Simulation summary

With r²SCAN, we obtain for AlCu$_{4}$ (P2$_{1}$3) a total magnetic moment per atom of 0.00 μ_B/atom.